Calculated properties

Ga2NAs in P-4m2 by PET-OMat-S (machine-learned potential) → lowest optical phonon frequency at Γ (imaginary shown as negative) 61.96 cm⁻¹
Ca1 Ge4 O9 in No. 5 by r2SCAN → lowest optical phonon frequency at Γ (imaginary shown as negative) 102.0 cm⁻¹, orientationally averaged electronic relative permittivity ε$_{r}$,∞ 3.275, mean long-wavelength refractive index 1.810